DFT results

1. Nb₂VCN₂ in P-6m2: GGA-PBEsol formation energy per atom -0.9 eV per atom
2. Mn₂Sr₃Ba₃N₆ in P-6: PET-OMat-S (machine-learned potential) formation energy per atom -0.7 eV per atom
3. Mg₆S₅Se in P3m1: PBEsol+D3 (remark: doubtful: it includes the strain energy of another functional's geometry) formation energy per atom -1.4 eV per atom
4. Li2LaNdO4 in I-4m2: MACE-MPA-0 (machine-learned potential) formation energy per atom -2.8 eV per atom